Task: estimate the r²SCAN result for Fe₈Si (I4/mmm).
Answer: formation energy from the elements -0.07 eV/atom

Q: What does r²SCAN give for Mg2HgF6 (P42/mnm)?
A: The G-modulus is 30 GPa and the Young modulus is 82 GPa.

Q: What does r²SCAN give for Sn₂Ni₂NbSc (R3m)?
A: The average volume per atom is 18.2 Å^3/atom.

Task: estimate the HSE result for Ba2Mn2P2O (P63/mmc).
Answer: calculated E_g (direct) 1.98 eV